Calculated properties

[r²SCAN+rVV10] α-cristobalite SiO2(101) with 4.9 single Si-OH groups per nm², reaction O-H* + SiHCl3 → O-SiHCl2* + HCl (first ligand exchange), slab model with a 1.63 nm² lateral cell: new Si-O bond length in the product = 1.60 angstrom